| crystal | symmetry | functional | result |
|---|---|---|---|
| Bi3KMg4 | P4/mmm | PET-OMat-S (machine-learned potential) | elastic constant C44 2.74 GPa; Poisson's ratio (Hill average) 0.340 |
| MoNi3 | P6_3/mmc | MACE-MPA-0 (machine-learned potential) | elastic constant C44 78.01 GPa; Poisson's ratio (Hill average) 0.313; longitudinal speed of sound in a polycrystal 5.853 km/s; transverse speed of sound in a polycrystal 3.052 km/s; elastic Debye temperature 443.9 K |
| BeHg2Te4Zn | R3m | PET-MAD-S 1.6 (machine-learned potential) | elastic constant C44 16.79 GPa; Poisson's ratio (Hill average) 0.316; longitudinal speed of sound in a polycrystal 3.182 km/s; transverse speed of sound in a polycrystal 1.652 km/s; elastic Debye temperature 176.3 K |
| InAt | Fm-3m | r²SCAN | elastic constant C44 2.64 GPa; Poisson's ratio (Hill average) 0.321; longitudinal speed of sound in a polycrystal 1.972 km/s; transverse speed of sound in a polycrystal 1.014 km/s; elastic Debye temperature 95.62 K |